Calculated properties

## thermal ALD of Rh on Rh(111) from [RhCl(CO)2]2, then HCHO, doses: 10 Pa for 2 s then 100 Pa for 10 s, with 5 s purges
a mean-field microkinetic model on optB88-vdW//rev-vdW-DF2 (worse than guessing on published processes) results
remark: this model missed its lab check; the model has no sink for the precursor's carbon, so any that stays limits growth; unlimited, CVD-like growth from an endless supply of gas
net Rh growth per cycle (400 °C): 170 atoms/nm²